In₃SnBi₂ (space group C2/c) | r²SCAN+rVV10 | unscreened free-carrier plasma energy ħω_p: 5.06 eV | smallest eigenvalue of the unscreened plasma frequency tensor: 4.44 eV | lowest plasmon frequency: 11.94 eV | LSPR quality factor −ε′/ε″ (λ = 633 nm): 0.73 | αs (opaque sample): 22 % | luminous transmittance T_lum for a 10 nm thin film: 11 %
Y₃Mg₃Pd₂Ag (space group P6̄2m) | r²SCAN | unscreened free-carrier plasma energy ħω_p: 3.67 eV | smallest eigenvalue of the unscreened plasma frequency tensor: 2.89 eV | lowest plasmon frequency: 11.21 eV | LSPR quality factor −ε′/ε″ (λ = 633 nm): 0.59 | αs (opaque sample): 34 % | luminous transmittance T_lum for a 10 nm thin film: 32 %
La₃Rh₂Cu₂Ge₄ (space group Immm) | r²SCAN | unscreened free-carrier plasma energy ħω_p: 3.21 eV | smallest eigenvalue of the unscreened plasma frequency tensor: 3.06 eV | lowest plasmon frequency: 14.00 eV | αs (opaque sample): 49 % | luminous transmittance T_lum for a 10 nm thin film: 31 % | spectral width of the hyperbolic regime: 0.00 eV
Ga4BiSb2Te (space group I-42m) | r²SCAN+rVV10 | unscreened free-carrier plasma energy ħω_p: 3.49 eV | smallest eigenvalue of the unscreened plasma frequency tensor: 3.09 eV | lowest plasmon frequency: 1.17 eV | width of the transparent region above the plasmon frequency: 0.00 eV | αs (opaque sample): 59 % | luminous transmittance T_lum for a 10 nm thin film: 38 %
Ca₇Tl₃N₂ (space group Cmmm) | r²SCAN | unscreened free-carrier plasma energy ħω_p: 3.31 eV | smallest eigenvalue of the unscreened plasma frequency tensor: 1.92 eV | lowest plasmon frequency: 7.69 eV | αs (opaque sample): 55 % | luminous transmittance T_lum for a 10 nm thin film: 37 % | spectral width of the hyperbolic regime: 0.67 eV
Nb10Si6B (space group P-31m) | r²SCAN | unscreened free-carrier plasma energy ħω_p: 3.12 eV | lowest plasmon frequency: 20.15 eV | αs (opaque sample): 43 % | luminous transmittance T_lum for a 10 nm thin film: 22 % | spectral width of the hyperbolic regime: 0.00 eV | average imaginary part of the interband relative permittivity (800–2500 nm): 44
PdAu4Zn (space group C2/m) | r²SCAN | unscreened free-carrier plasma energy ħω_p: 7.02 eV | smallest eigenvalue of the unscreened plasma frequency tensor: 6.24 eV | LSPR quality factor −ε′/ε″ (λ = 633 nm): 0.85 | αs (opaque sample): 29 % | luminous transmittance T_lum for a 10 nm thin film: 34 % | spectral width of the hyperbolic regime: 0.00 eV
Y5ScIn6 (space group Immm) | r²SCAN | unscreened free-carrier plasma energy ħω_p: 3.52 eV | smallest eigenvalue of the unscreened plasma frequency tensor: 3.43 eV | lowest plasmon frequency: 12.52 eV | LSPR quality factor −ε′/ε″ (λ = 633 nm): 0.10 | αs (opaque sample): 40 % | luminous transmittance T_lum for a 10 nm thin film: 19 %
MgPt₆Bi (space group P4/mmm) | r²SCAN | unscreened free-carrier plasma energy ħω_p: 3.30 eV | smallest eigenvalue of the unscreened plasma frequency tensor: 3.24 eV | lowest plasmon frequency: 21.37 eV | αs (opaque sample): 39 % | luminous transmittance T_lum for a 10 nm thin film: 13 % | spectral width of the hyperbolic regime: 0.00 eV
CrMnFeSb (space group F4̄3m) | r²SCAN | unscreened free-carrier plasma energy ħω_p: 1.87 eV | lowest plasmon frequency: 19.17 eV | αs (opaque sample): 51 % | luminous transmittance T_lum for a 10 nm thin film: 26 % | average imaginary part of the interband relative permittivity (800–2500 nm): 18
YTi₂Pt₂In₃ (space group Amm2) | r²SCAN | unscreened free-carrier plasma energy ħω_p: 3.18 eV | smallest eigenvalue of the unscreened plasma frequency tensor: 1.94 eV | lowest plasmon frequency: 12.98 eV | αs (opaque sample): 40 % | luminous transmittance T_lum for a 10 nm thin film: 18 % | spectral width of the hyperbolic regime: 0.09 eV
ordered W₀.₅Mo₀.₅Mn₂ (space group F4̄3m) | r²SCAN | unscreened free-carrier plasma energy ħω_p: 2.16 eV | lowest plasmon frequency: 21.39 eV | αs (opaque sample): 40 % | luminous transmittance T_lum for a 10 nm thin film: 14 % | average imaginary part of the interband relative permittivity (800–2500 nm): 49